Calculated properties

PBEsol run on SnBa8Ge3P8 [#1] finished: formation energy referenced to the P21/c phases of Ba2GeP2 and Ba2SnP2 = 4.193 meV per atom
HSE06 run on LiRbTe [#129] finished: electron effective mass m* = 0.25 m_0
PBEsol run on Hf4Fe2PdPtSb4 [I-4] finished: electron effective mass m* = 1.39 m_0
r2SCAN run on Co6PdFe2 [#12] finished: net magnetic moment μ = 1.90 μB per atom
HISS run on ZnNi4Mg [#216], neutral nickel on the zinc site, 24-atom supercell finished: DOS within ~0.4 eV of EF = 0.568 states/eV per atom
PBEsol run on NiPt2Co [#139] finished: polycrystalline longitudinal elastic wave velocity vl = 5.010 km s⁻¹, polycrystalline transverse sound velocity = 2.683 km s⁻¹, Debye temperature ΘD from the average sound velocity = 380.3 K
HSE06 run on Ti2CO, (110) film, ≈8 Å thick, Ti → Ni substitution at the outermost Ti sites finished: workfunction = 5.40 eV
MGGAC run on ZnMg7O8 [#123], calcium substitutional on magnesium (site 4 of 4), substitution level 1/28 finished: theoretical largest eigenvalue gap in the neighborhood of the Fermi level = 4.134 eV, theoretical energy gap between occupied and unoccupied states = 4.134 eV
r2SCAN run on Au6SrSi (10-10) [#166], film thickness 3.9 Å finished: workfunction = 4.15 eV
r2SCAN run on Th2S2SeH2, Bi substituting for Se in a sheet, 1 in 4 finished: a-axis lattice constant = 4.043 Å, thickness d from the bottommost to the topmost atom = 7.554 Å, mean dopant-site bond length (CN = 12) = 3.168 Å, areal strain based on area per atom = 0.492 %
MACE-MPA-0 (machine-learned potential) run on CuMoTi6 [#139] finished: isotropic shear modulus μ (Hill approximation) = 49.19 GPa, aggregate Young's modulus Y (VRH) = 131.0 GPa, C11 = 188.8 GPa, C12 = 84.65 GPa, C13 = 112.5 GPa, C33 = 171.4 GPa
r²SCAN+SOC run on V10Ge7 [P-31m], neutral Ge interstitial, 34-atom cell finished: DOS within ~0.4 eV of EF = 0.750 states/eV per atom
MACE-MPA-0 (machine-learned potential) run on Na2Pb2S3 [C2/m] finished: mean atomic volume = 29.3 A^3/atom
r2SCAN run on Co2Sb3 (10-11) [#167], film thickness 7.9 Å finished: DOS within ~0.2 eV of EF = 0.863 states/eV per atom
HSE06 run on Zn3La2Ba [#123] finished: theoretical band gap Eg = 0.00 eV
HSEsol run on AlVZnO4 [#74], manganese substitutional on vanadium, substitution level 1/4 finished: total spin magnetic moment of the cell = 10 Bohr magnetons, maximum spin magnetic moment on a single atom = 3.522 Bohr magnetons
LDA run on CsAlSe2 [C2/c] finished: electron effective mass m* = 0.26 m_0
r²SCAN+rVV10 run on In2Pt [#225], chromium substitutional on platinum, substitution level 1/8 finished: energy of substitution = 2.77 eV
r2SCAN run on Ti5RhSb2 [I4/mcm], (101) surface, 4.6 Å film finished: average nearest-neighbor distance = 2.582 Å, film thickness t from the outermost nuclear positions = 3.445 Å, smallest interatomic separation = 2.383 Å
PBEsol+SOC run on AlNi4Fe (100) [#12], film thickness 3.8 Å finished: DOS within ~0.2 eV of EF = 0.988 states/eV per atom, maximum spin magnetic moment on a single atom = 2.658 Bohr magnetons, largest magnitude of the atomic orbital moment μL = 0.057 Bohr magnetons
BLYP run on Ni3PdPtFe5 (010) [#38], film thickness 3.6 Å finished: theoretical band gap Eg = 0.00 eV
HSE06 run on NpNa5O6 [#12], nitrogen substitutional on oxygen (site 1 of 2), substitution level 1/18 finished: theoretical energy gap between occupied and unoccupied states = 1.613 eV, total spin magnetic moment of the cell = 1 Bohr magnetons, maximum spin magnetic moment on a single atom = 0.490 Bohr magnetons
HSE12s run on Cu4PtPd3 [#229] finished: theoretical band gap Eg = 0.00 eV
LDA run on Co2NbMg, (110) film, with a thickness of about 11 Å finished: theoretical band gap Eg = 0.00 eV